clean β-Si3N4(10-10) surface, Cl atom (in Cl2Hf; bonded to Hf) of reacted HfCl4 (split into Cl2Hf (on N and Si) and 2 × Cl (on Si)), surface coverage 0.76 nm⁻² by HSE06 ΔSCF on r²SCAN+rVV10 geometries (remark: its lab check passed, but had no case like this; other products may be lower) → core-level Cl 2p3/2 binding energy (from the vacuum level of the adsorbate-free surface, calibrated to one measured line) 205.16 eV
bare NiSi(010), in the setting Pnma, whose b is the shortest axis, Cl atom (in BCl2; bonded to B) of reacted BCl3 (split into BCl2 (on Ni and Si) and Cl (on Si)), coverage 0.89 per nm² by RPBE ΔSCF on r²SCAN+rVV10 geometries (remark: its lab check passed, but had no case like this; the thin slab distorts; the surface is metastable, as it has a lower form; other products may be lower) → core-level Cl 2p3/2 binding energy (from the Fermi level, calibrated to one measured line) 198.54 eV
hydroxylated monoclinic HfO2(-111), with 2.3 terminal OH and 2.3 bridging OH per nm², Cl atom (bonded to Hf of the surface) of reacted SOCl2 (split into ClOS (on Hf and O) and Cl (on Hf)), coverage 0.76 per nm² by PBEsol ΔSCF on r²SCAN+rVV10 geometries (remark: its lab check passed, but had no case like this; other products may be lower) → core-level Cl 2p3/2 binding energy (from the vacuum level of the adsorbate-free surface, calibrated to one measured line) 203.26 eV
bare Rh(111), Cl atom (bonded to 3 Rh of the surface; one of 2 alike) of reacted SOCl2 (split into OS (on Rh) and 2 × Cl (on Rh)), coverage 1.01 per nm² by RPBE ΔSCF on r²SCAN+rVV10 geometries (remark: other products may be lower) → core-level Cl 2p3/2 binding energy (from the Fermi level, calibrated to one measured line) 198.65 eV